DFT results

Calculations on Li2BiSbS4 (space group P4/mmm) (1 + 1 superlattice) with DFT (r2SCAN) yield a crystal density of 4.740 g cm⁻³, a mean nearest-neighbor separation of 2.675 Å, a lattice parameter along the a axis of 5.564 Å, a lattice parameter c of 5.351 Å, a Bi–neighbour distance averaged over the 6 closest atoms of 2.746 Å and a Sb–neighbour distance averaged over the 6 closest atoms of 2.746 Å.
With DFT (r2SCAN), we obtain for NaAgCl2 (space group P4/mmm) (1 + 1 superlattice) a crystal density of 3.909 g cm⁻³, a mean nearest-neighbor separation of 2.773 Å, a lattice parameter along the a axis of 3.931 Å, a lattice parameter c of 5.547 Å, an Ag–neighbour distance averaged over the 6 closest atoms of 2.777 Å and a Na–neighbour distance averaged over the 6 closest atoms of 2.777 Å.
Calculations on Ag2InGaSe4 (space group P2221) (2 + 2 superlattice) with DFT (r2SCAN) yield a crystal density of 5.617 g cm⁻³, a mean nearest-neighbor separation of 2.527 Å, a lattice parameter along the a axis of 6.097 Å, a lattice constant b of 11.47 Å, a lattice parameter c of 6.056 Å and an In–neighbour distance averaged over the 4 closest atoms of 2.602 Å.
With DFT-PBE, we obtain for CsCaCl3 (space group P63/mmc) a crystal density of 2.661 g cm⁻³, a mean nearest-neighbor separation of 2.954 Å, a lattice parameter along the a axis of 7.608 Å, a lattice parameter c of 6.957 Å and a Cl–neighbour distance averaged over the 2 closest atoms of 2.741 Å. Experiment gives CsCaCl3 (Pm-3m) a density of 2.9 g/cm³.
With DFT-PBEsol, we obtain for CaCdAsH (space group P4/mmm) (1/1 SL) a crystal density of 4.864 g cm⁻³, a mean nearest-neighbor separation of 2.436 Å, a lattice parameter along the a axis of 4.549 Å, a lattice parameter c of 7.536 Å, a Ca–neighbour distance averaged over the 2 closest atoms of 2.275 Å and a Cd–neighbour distance averaged over the 2 closest atoms of 2.275 Å.
With DFT-PBE, we obtain for PdNiSiGe (space group P21) (2/2 SL) a crystal density of 7.625 g cm⁻³, a mean nearest-neighbor separation of 2.385 Å, a lattice parameter along the a axis of 5.573 Å, a lattice constant b of 6.062 Å, a lattice parameter c of 6.854 Å and a conventional-cell β of 90.06 degrees.
Calculations on CsRbO2 (space group Pmmn) (1/1 SL) with DFT-PBEsol yield a crystal density of 4.423 g cm⁻³, a mean nearest-neighbor separation of 2.177 Å, a lattice parameter along the a axis of 4.228 Å, a lattice constant b of 6.159 Å, a lattice parameter c of 7.220 Å and a Rb–neighbour distance averaged over the 6 closest atoms of 2.838 Å.
Calculations on Li2InAs (space group P4/mmm) with DFT-PBEsol yield a crystal density of 4.872 g cm⁻³, a mean nearest-neighbor separation of 2.763 Å, a lattice parameter along the a axis of 3.181 Å, a lattice parameter c of 6.860 Å and an As–neighbour distance averaged over the 8 closest atoms of 2.691 Å.
Calculations on Ag2AlInTe4 (space group I-4) (1/1 SL) with DFT (r2SCAN) yield a crystal density of 5.563 g cm⁻³, a mean nearest-neighbor separation of 2.700 Å, a lattice parameter along the a axis of 6.447 Å, a lattice parameter c of 12.47 Å, an Al–neighbour distance averaged over the 4 closest atoms of 2.637 Å and an In–neighbour distance averaged over the 4 closest atoms of 2.816 Å.
With DFT-PBE, we obtain for RuPd (space group P-3m1) (3/3 SL) a crystal density of 11.89 g cm⁻³, a mean nearest-neighbor separation of 2.692 Å, a lattice parameter along the a axis of 2.727 Å, a lattice parameter c of 13.50 Å, a Pd–neighbour distance averaged over the 12 closest atoms of 2.764 Å and a Ru–neighbour distance averaged over the 12 closest atoms of 2.709 Å.
With DFT-PBE, we obtain for Mg4ZnCdAs4 (space group P-4m2) (2/2 SL) a crystal density of 4.517 g cm⁻³, a mean nearest-neighbor separation of 2.664 Å, a lattice parameter along the a axis of 3.935 Å, a lattice parameter c of 27.28 Å, a Cd–neighbour distance averaged over the 4 closest atoms of 2.747 Å and a Zn–neighbour distance averaged over the 4 closest atoms of 2.552 Å.
Calculations on BaSrTiSnO6 (space group P4/mmm) (2/2 SL) with DFT-PBEsol yield a crystal density of 6.245 g cm⁻³, a mean nearest-neighbor separation of 2.144 Å, a lattice parameter along the a axis of 4.023 Å, a lattice parameter c of 16.02 Å, a Ba–neighbour distance averaged over the 12 closest atoms of 2.864 Å and a Sr–neighbour distance averaged over the 12 closest atoms of 2.818 Å.